First-principles data

compound & space group & case & functional & result \\
\hline
Hf$_2$S$_3$Se$_3$Ti & No. 1 & - & HSE06+D3(BJ) & volume 21.2 Å³/atom \\
Cl$_6$KNb & No. 148 & at a pressure of 8 GPa & DFT-r2SCAN & volume 21.3 Å³/atom \\
Cu$_5$NiPt$_2$ & No. 139 & (100)-plane biaxial strain: +2%, cell clamped out of plane & DFT-PBEsol & mean in-plane stress, positive in tension 8.282 GPa \\
ordered Hf$_{0.5}$Zr$_{1.5}$Sb & No. 1 & - & DFT-PBEsol & volume 21.8 Å³/atom \\